DFT results

## AlH(Me-amd)(ads) on Ru(0001), Me-amd: N,N'-dimethylacetamidinate
RPBE//rev-vdW-DF2 results
remark: the same calculation in rev-vdW-DF2 missed its lab check
formation energy (against Al(s), CH4(g), NH3(g) and H2(g)): 2.81 eV